Calculated properties

Q: What does r2SCAN give for orthorhombic Pt2CuGa intermetallic (space group Pmmn, orthorhombic)?
A: The calculated band gap is 0.00 eV.

Task: estimate the r2SCAN+rVV10 result for CdBr2 (space group Pnnm).
Answer: calculated band gap 2.53 eV
When CdBr2 (R-3m) is measured, the band gap is 4.47 eV.

Task: estimate the r2SCAN+rVV10 result for hexagonal ScMoSbO6 (space group P-6m2, hexagonal).
Answer: calculated band gap 0.00 eV

Q: What does r2SCAN give for monoclinic Zr2(CN2)N2 (space group P2_1/c, monoclinic)?
A: The calculated band gap is 2.39 eV.

Q: What does r2SCAN+U give for NaYCoWO6 (space group P21)?
A: The calculated band gap is 2.91 eV.

Task: estimate the HSE06 result for Y2Zr2O7 (space group P-1).
Answer: calculated band gap 4.97 eV

Task: estimate the HSE06 result for Cs2CdSe3 (space group Cc).
Answer: calculated band gap 2.38 eV

Task: estimate the r2SCAN result for tetragonal magnesium boride Mg5B2 (space group I4/mcm, tetragonal).
Answer: calculated band gap 0.00 eV